| Crystal | Symmetry | Case | Method | Result |
|---|---|---|---|---|
| Lu1 O3 Y1 | P3m1, #156 | - | PBE0@PBE | calculated smallest direct gap 6.661 eV |
| B4 Co1 Fe2 Ni1 | Pm, #6 | - | GGA-PBEsol | net moment 0.13 μB/atom |
| WMoSe4 | P-6m2 | +1.5% biaxial strain in the (0001) plane | DFT-LDA | hole mass (harmonic mean over directions) 0.797 m_e; energy relative to the unstrained cell 6.011 meV/atom; mean in-plane stress, positive in tension 3.380 GPa |
| Hf2 La1 Na1 O6 | I-42m, #121 | - | HSE06@PBE | calculated smallest direct gap 6.118 eV |